Computed values

Ag/Cu(100) (single adatom, 3% biaxial tensile strain) | transition-state theory on PBEsol with r2SCAN+rVV10's prefactor (remark: not checked against measurements; the prefactor is assumed, and may be tenfold off) | single-path rate of place exchange between adatom and surface atom at 25 °C: 0.044 s⁻¹ | single-path rate of place exchange between adatom and surface atom at 100 °C: 25 s⁻¹ | single-path rate of place exchange between adatom and surface atom at 250 °C: 36000 s⁻¹ | single-path rate of place exchange between adatom and surface atom at 400 °C: 2e+06 s⁻¹
a single Ni adatom on Ta(100) | transition-state theory on RPBE with r2SCAN+rVV10's prefactor (remark: the same calculation in r2SCAN+rVV10 missed its lab check on barriers; the prefactor is assumed, and may be tenfold off) | single-path rate of place exchange between adatom and surface atom at 25 °C: 2.1e-18 s⁻¹ | single-path rate of place exchange between adatom and surface atom at 100 °C: 2.4e-12 s⁻¹ | single-path rate of place exchange between adatom and surface atom at 250 °C: 2e-05 s⁻¹ | single-path rate of place exchange between adatom and surface atom at 400 °C: 0.14 s⁻¹